DFT results

Compound; Space group; Theory; Result
ordered MgSe0.75S0.25; P-43m, No. 215; GGA-PBEsol; "ρ 3.016 g cm⁻³; ⟨dNN⟩ 2.505 angstrom; cell length a 5.864 angstrom; mean Mg-site bond distance (CN = 4) 2.540 angstrom"
Mn2Ir4HgGe; R-3m, No. 166; GGA-PBE; "ρ 15.91 g cm⁻³; ⟨dNN⟩ 2.585 angstrom; cell length a 4.382 angstrom; lattice constant c 21.69 angstrom; first-shell ⟨d⟩ at the Ir site 2.815 angstrom"
WSe3; P6/mmm; GGA-PBE; "ρ 5.321 g cm⁻³; ⟨dNN⟩ 2.479 angstrom; cell length a 9.599 angstrom; lattice constant c 4.937 angstrom; mean Se-site bond distance (CN = 2) 2.482 angstrom"
TaW2MoS8; P3m1, No. 156; PBE+D3(BJ); "ρ 7.044 g cm⁻³; ⟨dNN⟩ 2.420 angstrom; cell length a 3.190 angstrom; lattice constant c 24.10 angstrom; mean Ta-site bond distance (CN = 6) 2.444 angstrom"